First-principles data

the reaction CH2CHCHCH2O* → CH2CHCHCHO* + H* on Ir(211) was studied in rev-vdW-DF2 (remark: this method missed its lab check), where its activation barrier from the adsorbed reactant equals 0.69 eV.
the elementary step SiClCH₃* + * → SiCH₃* + Cl* on Mo₃Si(110) with Si termination was studied in harmonic transition-state theory on RPBE//rev-vdW-DF2, where its log10 of the forward rate constant in s⁻¹ (200 °C) equals 9.7, its log10 of the forward rate constant in s⁻¹ (300 °C) equals 10.3, its log10 of the forward rate constant in s⁻¹ (400 °C) equals 10.8 and its log10 of the backward rate constant in s⁻¹ (300 °C, per site at unit coverages) equals 9.3.